Q: What does PBE0-D3(BJ) give for the gas-phase reaction Sc(C5Me5)3 → Sc(C5Me5)2 + C5Me5?
A: The shortest Sc-C distance to the leaving ligand in the reactant is 2.405 Å, the longest Sc-C distance to the leaving ligand in the reactant is 4.138 Å, the total Wiberg-Mayer bond order to the leaving ligand is 0.61, the relaxed force constant of the bond that breaks is 69 N/m, the Bader charge on the leaving ligand in the reactant is -0.69 e and the electronic dissociation energy to unrelaxed fragments is 318 kJ/mol.